Computed values

monoclinic As$_{2}$Ga$_{3}$Hg$_{3}$SbTe$_{3}$ (space group No. 8) by DFT-r2SCAN => avg. distance from Sb to its 4 NNs 2.715 Å, avg. distance from As to its 4 NNs 2.547 Å
Pb6S5Te (space group C2/m) by PET-OMAD-S (machine-learned potential) => volume per atom 27 Å³/atom
B2 AlRh (space group No. 221), -1% isotropic strain within the (111) plane by DFT-r2SCAN => mean density of states in a window of roughly ±0.2 eV centred on E$_{F}$ 0.252 states/eV per atom, average electron speed at the Fermi level 6.009 10⁵ m/s, elastic strain energy 3.525 meV/atom, avg. in-plane stress (+ = tension) -4.322 GPa
BaSnV2O8 (space group P-3m1) by BEEF-vdW (remark: without LO-TO splitting) => highest phonon wavenumber at q = 0 (without LO–TO splitting) 931 cm⁻¹
orthorhombic CdCsCuTe$_{2}$ (space group No. 67) by PET-OMat-S (machine-learned potential) => Voigt–Reuss–Hill shear modulus 5.73 GPa, aggregate Young's modulus Y (VRH) 15.03 GPa, Voigt-Reuss-Hill Poisson ratio ν$_{VRH}$ 0.312, longitudinal sound speed in the polycrystalline material 2.040 km/s, polycrystalline transverse sound velocity 1.066 km/s, Debye temperature (elastic) 106.4 K
Ca4SeTe3 (space group Cmmm) by mBJ => directionally averaged hole effective mass (harmonic mean) 0.450 m₀
hexagonal Ga$_{2}$N (space group No. 186) by HSE12 => computed energy gap 0.0 eV
tetragonal BPt (space group No. 129) by DFT-PBEsol (remark: doubtful) => phonon-limited basal-plane resistivity at 300 K 12.13 uOhm cm, conduction-electron mean free path at 300 K 7.237 nm
monoclinic BrCa$_{4}$ClH$_{6}$ (space group No. 12), (010) biaxial strain, ε$_{∥}$ = +1.5%, ε$_{⊥}$ = 0 by DD-RSH-CAM => computed energy gap 3.4 eV
rhombohedral Cs$_{4}$Sb$_{2}$Zn (space group No. 166) by PET-MAD-S 1.6 (machine-learned potential) => elastic stiffness constant C$_{44}$ 4.12 GPa, Voigt-Reuss-Hill Poisson ratio ν$_{VRH}$ 0.285, longitudinal sound speed in the polycrystalline material 2.130 km/s, polycrystalline transverse sound velocity 1.167 km/s, Debye temperature (elastic) 102.9 K
cubic Cl$_{3}$MgTl (space group No. 221) by DSH => computed smallest direct gap 6.478 eV
rhombohedral Li$_{2}$RbSb (space group No. 160) by WC => volume per atom 32 Å³/atom
CdBe7S5Se3 (space group P3m1), +1.5% biaxial strain in the (0001) plane by DFT-PBEsol => computed energy gap 1.9 eV
orthorhombic AgK$_{2}$Sb (space group No. 63), -2.25% [100] uniaxial strain, lateral dimensions fixed by DFT-r2SCAN => elastic strain energy 2.248 meV/atom, axial stress under uniaxial loading (tensile positive) -0.960 GPa
cubic IrPb$_{2}$ (space group No. 225) by DFT (LDA) => volume per atom 24 Å³/atom
trigonal Mo$_{3}$Se$_{7}$TaTe (space group No. 156), at 1.5 GPa by BEEF-vdW => mean density of states in a window of roughly ±0.4 eV centred on E$_{F}$ 0.269 states/eV per atom